Crystal, Case, Theory, Remark, "Binding energy (positive if bound) relative to interstitial H 5.2 Å into the amorphous Al₂O₃, Fermi level at the VBM of amorphous InGaZnO₄ [eV]", "Binding energy relative to interstitial H 5.2 Å into amorphous Al₂O₃, bound positive, Fermi level at the amorphous InGaZnO₄ conduction band edge [eV]"
oxygen vacancy with incorporated hydrogen near the interface between amorphous Al₂O₃ and the amorphous InGaZnO₄ beneath it, 2.0 angstroms inside the Al₂O₃ (amorphous) from interface 1, HSE06, one site in one model; a lower structure may be missing; the passivant doesn't stay bonded at the defect; includes a wider rearrangement of the stack; its depth differs with its charge; not checked against measurements, 1.55, 1.55